First-principles data

When an In atom (neighbours O at 2.09, 2.12, 2.14, 2.25, 2.31 and 2.40 Å; nearest metal Zn at 2.99 Å; 2.75 Å from the defect) at interstitial H (charge 0; as H on metal; nearest metals Zn at 1.7 Å, Zn at 1.9 Å, In at 2.7 Å, Ga at 2.9 Å and Ga at 3.1 Å) in amorphous InGaZnO4 generated with a cooling rate of 270 K/ps is calculated with HSE06 on r²SCAN geometries (remark: a learned potential made the glass; the structure isn't a minimum in HSE06; this method's Ga and In couplings were 30 to 70% too small in two measured radicals; the isotropic part lacks core polarization; this form is never the stable one in HSE06), the isotropic hyperfine constant A_iso of ¹¹⁵In is -59.9 MHz, the ¹¹⁵In hyperfine coupling tensor principal component (smallest in magnitude) is -58.2 MHz, the ¹¹⁵In hyperfine coupling tensor principal component (intermediate in magnitude) is -60.3 MHz and the largest-magnitude principal value of the ¹¹⁵In hyperfine tensor is -61.1 MHz.